{"formula": "amorphous SiO2 with 4.1 OH per nm²", "case": "C atom (in a molecule with no bond to the surface; bonded to 3 H and Ga; C-Ga 1.96 Å) of intact adsorbed GaMe3, coverage 0.69 per nm²", "xc": "PBEsol ΔSCF on r2SCAN+rVV10 geometries", "remark": "not checked against measurements; one small patch, and a learned potential made the glass; the surface is metastable, as it has a lower form", "C 1s core-level shift (CLS) referenced to C with 3 H and one Ga as bonded neighbors in the free TMGa molecule [eV]": -0.84}